r²SCAN shifted to the HSE06 gap + spin-orbit coupling run on Bi2O2S in C2/c finished: computed absorption threshold measured from the band-gap energy = 0.08 eV, photon energy hν at the 10 per micron onset of direct absorption = 2.19 eV, direct absorption coefficient at 589 nm = 7.8 per μm, ideal PCE at 0.5 μm absorber thickness (direct transitions only) = 23.1 %
DFT-r2SCAN run on LaAuAsO in P4/nmm finished: E_form = -1.8 eV per atom